PBEsol gives a (010)-oriented surface of orthorhombic YRh2Bi2 [Pmmn, orthorhombic] (9.5 Å slab) a density of states within about 0.2 eV of the Fermi energy of 0.559 states/eV per atom.

r2SCAN predicts that orthorhombic LuTi7Co8 [Cmmm, orthorhombic] (intermediate pair) has a closest separation of the Lu atom pair of 4.270 angstrom.

PBEsol gives Nb2CrMn [Fm-3m] a calculated Eg of 0.00 eV.

r2SCAN gives the (010) surface of HfW2TiO8 [Imm2] (10.2 Å film) a calculated Eg of 0.00 eV.

r2SCAN gives a (10-10)-oriented surface of rhombohedral Pd2NiAu [R-3m, rhombohedral] (6.4 Å slab) a surface energy of 1.58 J/m^2.

r2SCAN+rVV10 gives the (001) surface of MnPt3Cu [Cmcm] (3.9 Å film) (remark: not the ground state; doubtful: it includes the strain energy of another functional's geometry) a surface energy of 2.39 J/m^2.

r2SCAN gives the neutral point defect Kr(i) in trigonal PbRu2O6 [P-31m, trigonal] (27-atom cell, chemical potentials of the pure elements) a ΔEf of 5.09 eV.

r2SCAN+rVV10 gives the (101) surface of Nb4AlB [P4/mcc] (3.9 Å film) a calculated Eg of 0.00 eV.

PBEsol predicts that monoclinic Bi4P4TeS3 [Pm, monoclinic] has a density of states within about 0.4 eV of the Fermi energy of 0.145 states/eV per atom and a ΔE_mix vs. Pnma BiPTe and Pnma BiPS of 19.41 meV/atom.

DD-r2SCANH gives F substituting for Cl in RbRuCl6 [R-3m] (1 in 24) a calculated width of the largest electronic gap close to EF of 1.939 eV, a calculated HOMO-LUMO gap of 1.939 eV, a total magnetic moment per cell of 0.000 μ_B and a max. atomic spin moment ms of 2.065 μ_B.

SCAN+rVV10 gives the point defect Zn(In) in hexagonal Hf10In3Sb3 [P-62m, hexagonal] (1 of 6 replaced) a density of states within about 0.4 eV of the Fermi energy of 0.583 states/eV per atom.

HSE06 gives hexagonal LaYO3 [P6/mmm, hexagonal] a calculated width of the largest electronic gap close to EF of 3.151 eV and a calculated HOMO-LUMO gap of 3.151 eV.

HSE06 predicts that the point defect Bi(Si) (site 4 of 5) in monoclinic Si4C [C2, monoclinic] (1 of 32 replaced) has a substitutional energy of 2.68 eV.

r2SCAN predicts that a (010)-oriented surface of monoclinic La2IrPd [P2_1/m, monoclinic] (4.4 Å slab) has an electron work function of 2.32 eV.

PET-OMat-S (machine-learned potential) predicts that the neutral point defect Va(Pt) (site 4 of 5) in tetragonal MoCrPt14 [P4/mmm, tetragonal] (32-atom cell, chemical potentials of the pure elements) has a ΔEf of 1.16 eV.

LDA predicts that a (11-20)-oriented surface of trigonal HgZn2S3 [P3m1, trigonal] (5.8 Å slab) has an electron affinity χ of 3.81 eV.

PET-OMat-S (machine-learned potential) predicts that the neutral point defect B(i) in orthorhombic UFe2B6 [Immm, orthorhombic] (27-atom cell, chemical potentials of the pure elements) has a ΔEf of 3.37 eV.

HSE06 gives the neutral point defect Va(Se) in a sheet of BSe (supercell of 36 atoms) a VBM depth below vacuum of 4.70 eV.

PET-OMat-S (machine-learned potential) predicts that Ir substituting for Pt in CoPtCu2 [P4mm] (1 in 8) has a substitutional energy of 0.47 eV.

PET-MAD-S 1.6 (machine-learned potential) gives trigonal NaCuTiF6 [P312, trigonal] a volume of 12.1 Å³ per atom.

BLYP predicts that a (100)-oriented surface of tetragonal Fr4OCl2 [I4/mmm, tetragonal] (14.5 Å slab) has a calculated Eg of 0.29 eV.

PBEsol predicts that a (110)-oriented surface of tetragonal Ni5CuAl4 [P4/mmm, tetragonal] (4.1 Å slab) has a surface energy of 1.85 J/m^2.

optPBE-vdW predicts that a (101)-oriented film of NiCuIn4 (~7 Å thick ({111} of the parent cubic lattice), outermost In replaced by Al) has an electron work function of 4.13 eV.

r2SCAN gives Pb substituting for Sn in PtCuZn3Sn2 [P63/mmc] (1 in 12) a substitutional energy of 0.54 eV.